According to harmonic transition-state theory on optB88-vdW//rev-vdW-DF2, the dissociation step *Al(CH3)3Cl → *Al(CH3)2Cl + *CH3 on the (0001) facet of Ru (remark: the same calculation in rev-vdW-DF2 missed its lab check on barriers; the path may not begin at the reactant's pose; only an estimate, as no saddle converged; further bonds break past the saddle) has a log10 of the backward rate constant in s⁻¹ (300 °C, per site at unit coverages) of 3.1.